First-principles data

formula	symmetry	case	method	remark	γ_surf [J/m^2]
Cs3CaInSn3	Pnma	(101) surface	DFT (r2SCAN)	may be polar	0.25
NbV2Si (001)	P42/mmc	-	DFT (r2SCAN)	-	2.23
Sr2AgCdSnBi	P3m1	(01-12) surface	r2SCAN+rVV10	-	0.83
ordered BiSbTe0.5Se2.5 (20-1)	P21/m	-	r2SCAN+rVV10	-	0.30
Nb2MnB4 (114)	Immm	-	DFT (r2SCAN)	-	2.72
MgBe12C5N2	R-3m	(0001) surface	DFT (r2SCAN)	-	1.55
YMnScS4 (110)	Imma	-	DFT (r2SCAN)	-	0.58
Al2W3N6 (11-20)	P63/mcm	-	DFT (r2SCAN)	-	2.88
Ni2B	I4/mcm	(111) surface, no spin	DFT (r2SCAN)	-	2.59
wolframite-type InVO4 (11-1)	-	-	DFT-PBEsol	-	0.71
TcNi2B2 (012)	Pmmn	nonmagnetic calculation	DFT (r2SCAN)	-	2.72
Mo3Mn (113)	P4/mmm	-	DFT (r2SCAN)	-	2.89
KBiMgIrO6 (0001)	R3	-	DFT (r2SCAN)	may be polar	0.85
Li4Ca7LaNi4N8 (111)	P-4	-	DFT (r2SCAN)	-	1.01
NaCdBi (210)	F-43m	-	r2SCAN+rVV10	-	0.55
ThMn2Al3	P6/mmm	(30-31) surface	DFT (r2SCAN)	-	1.63
TcTe2O6 (100)	Pmmn	-	DFT (r2SCAN)	-	0.23
MnFe2Pd (012)	Immm	-	DFT (r2SCAN)	-	1.86
Ti3BO (031)	Pnma	-	DFT-PBEsol	-	2.38
Fe2GeO5 (10-1)	P2/m	-	DFT (r2SCAN)	may be polar	1.17
MgNb4FeGa18	Cmmm	(010) surface	DFT (r2SCAN)	-	0.61
ScAsS (111)	Cmcm	-	DFT (r2SCAN)	-	0.59
LaNi2As2	I4/mmm	(001) surface, no spin	DFT (r2SCAN)	-	1.05
LaNi2Rh5B2 (041)	Cmmm	-	DFT-PBEsol	-	1.86
NaInS2 (21-34)	R-3m	-	DFT (r2SCAN)	-	0.49
Cd3Cr8GeS16 (001)	P-4m2	-	DFT (r2SCAN)	may be polar	0.73
HfTi2Cr3Ge3 (140)	Amm2	-	DFT (r2SCAN)	-	1.91
CrMn2Co3B3 (201)	Pmma	-	DFT (r2SCAN)	-	2.82
Ir2FeGa (211)	Fm-3m	-	DFT (r2SCAN)	-	2.17
LiSi2N3 (30-1)	Cc	-	DFT (r2SCAN)	-	2.54
GaSbPo2 (10-14)	R-3m	-	r2SCAN+D4	-	0.32
HgReCl6 (001)	C2	-	r2SCAN+rVV10	-	0.10